Computed values

Q: What does r²SCAN on r²SCAN+rVV10 geometries give for a Si atom (in a molecule with no bond to the surface; bonded to N and 3 C) of intact adsorbed SiMe3(NEt2) on Ru(0001), with a full layer of H in fcc hollows (coverage 0.99 per nm²) (remark: at best metastable, as a reacted form is lower)?
A: The initial-state Bader charge of Si (no core hole) is 2.87 e.